First-principles data

Calculations on AcH3F6 (R3m, #160) with r2SCAN yield a computed direct gap E_g,dir with spin-orbit coupling included of 8.11 eV.
Calculations on Cs3TlNp2O9 (P-3m1, #164) with r2SCAN yield a computed direct gap E_g,dir with spin-orbit coupling included of 0.48 eV.
Calculations on TlSr2ScO5 (Ima2, #46) with r2SCAN yield a computed direct gap E_g,dir with spin-orbit coupling included of 1.41 eV.
With r2SCAN+rVV10, we obtain for Rb3Au3Cl8 (C2/c) a computed direct gap E_g,dir with spin-orbit coupling included of 0.52 eV.